First-principles data

When cubic Cs<sub>2</sub>F<sub>6</sub>LuNa in Fm-3m, No. 225 is calculated with PBE0, the average volume per atom is 18.6 Å^3/atom.

When monoclinic Co<sub>2</sub>Se<sub>3</sub>Si in P2<sub>1</sub>, No. 4 is calculated with r2SCAN+rVV10, the magnetic moment per atom is 0.00 μB per atom.